| Crystal | Symmetry | Case | Functional | E$_{f}$ [eV] |
|---|---|---|---|---|
| Sc4WRu5 | P4/mmm | neutral W-on-Ru antisite (site 1 of 3), 40-atom cell, from the pure elements | r²SCAN | 3.2 |